Calculated properties

Crystal & Symmetry & System & Functional & Result & experiment \\
\hline
MnPd3Be & Pm-3m & - & r2SCAN & maximum local magnetic moment 4.54 Bohr magnetons; μ_0M_s 0.00 T; absolute value of the spin polarization at E_F 0.0 %; ferromagnetic stabilization energy relative to the lowest competing magnetic order -14 meV per magnetic atom & - \\
hexagonal Re4Si2Ti3 & P-6, No. 174 & - & r2SCAN & maximum local magnetic moment 0.09 Bohr magnetons; μ_0M_s 0.04 T; absolute value of the spin polarization at E_F 8 %; ferromagnetic stabilization energy relative to the lowest competing magnetic order 0.0 meV per magnetic atom & - \\
cubic CMnNi3 & Pm-3m, No. 221 & - & r2SCAN & magnetic moment 1.14 μB/atom & - \\
MnFeSe2 & Pccm & - & r2SCAN & volume 23.8 Å^3/atom & - \\
tetragonal LiMnTe2 & I-42d, No. 122 & - & HSE06 & HSE06 band gap 0.00 eV & - \\
monoclinic aluminum phosphate (AlPO4) & Cc, No. 9 & - & r²SCAN0 & theoretical E_g 8.72 eV & AlPO4 (phase not stated): optical gap = 8.1 eV \\
Cs2Ge5 & P63/mmc & - & r2SCAN & volume 38.7 Å^3/atom & - \\
Mn3Co4Sn & Im-3m & - & r2SCAN & magnetic moment 1.63 μB/atom & - \\
monoclinic lead pyrosulfate (PbS2O7) & C2/c, No. 15 & - & PBE & theoretical minimum direct energy gap 4.62 eV & - \\
LiTl2RhCl6 & P-3m1 & - & r²SCAN+rVV10 & D_calc 5.13 g/cm^3; ΔE vs. competing phases -7 meV per atom; cohesive energy 3.32 eV atom⁻¹ & - \\
orthorhombic CdPbSr & Pnma, No. 62 & - & r2SCAN & D_calc 7.40 g/cm^3; ΔE vs. competing phases 14 meV per atom; cohesive energy 2.45 eV atom⁻¹; N(E_F) 0.19 per eV per atom & - \\
monoclinic Ga2MnNaO5 & C2/m, No. 12 & - & r²SCAN+U & volume 11.0 Å^3/atom & - \\
LiClO4 & F-43m & - & PBE & D_calc 1.45 g/cm^3; ΔE vs. competing phases 76 meV per atom; cohesive energy 3.14 eV atom⁻¹ & LiClO4 (orthorhombic, Pnma): density = 2.43 g/cm³ (293 K) \\
CuAu-ordered silver indium selenide & - & - & r²SCAN+rVV10 & ΔE_f -0.49 eV atom⁻¹ & AgInSe2 (I-42d): formation enthalpy = -241.8 kJ/mol \\
kirschsteinite (CaFeO4Si) & - & - & r²SCAN+U & magnetic moment 0.00 μB/atom & - \\
monoclinic CsHNiSe2 & P2_1/m, No. 11 & - & r2SCAN & D_calc 4.27 g/cm^3; ΔE vs. competing phases 74 meV per atom; cohesive energy 3.14 eV atom⁻¹ & - \\
Li2HfMoO4 & I-4m2 & - & r2SCAN & magnetic moment 0.22 μB/atom & - \\
hexagonal FeGe2Li3Y3 & P-62m, No. 189 & - & PBE & ΔE_f -0.33 eV atom⁻¹ & - \\
rhombohedral bismuth indate (BiInO3) & R-3, No. 148 & - & HSE06 & theoretical minimum direct energy gap 2.84 eV & - \\
orthorhombic LiO4PdV & Imma, No. 74 & - & r2SCAN & volume 12.7 Å^3/atom & - \\
tetragonal Gd2PtTl & P4/mmm, No. 123 & - & r2SCAN & D_calc 11.68 g/cm^3; ΔE vs. competing phases 29 meV per atom; cohesive energy 4.80 eV atom⁻¹; N(E_F) 0.60 per eV per atom & - \\
hexagonal AlLi5Si2 & P-6m2, No. 187 & - & PBE & magnetic moment 0.00 μB/atom & - \\
FeRuO3F2 & Cc & double counting: following, kelvin: 600 & PBEsol+DMFT at 600 K, paramagnetic & paramagnetic DFT+DMFT gap 0.0 eV; maximum single-axis long-lived local moment of the paramagnetic phase from DMFT 4.6 Bohr magnetons; largest instantaneous local magnetic moment along one axis from DMFT 4.68 Bohr magnetons & - \\
trigonal Fe2Ga2S5 & P-3m1, No. 164 & - & HSE06 & theoretical E_g 1.87 eV & - \\